At the PET-OMAD-S (machine-learned potential) level, Pb12S10TeSe (C2/m) shows a G_VRH of 23.75 GPa, a polycrystalline Young's modulus (Hill) of 61.76 GPa, a Γ-point frequency of the computational cell's topmost phonon branch of 207.6 1/cm, an enthalpy of mixing ΔH_mix from the C2/m end members Pb6S5Te and Pb6S5Se of 0.328 meV/atom, a Poisson's ratio (Hill) of 0.300 and an isotropic aggregate VP of 3.255 km/s.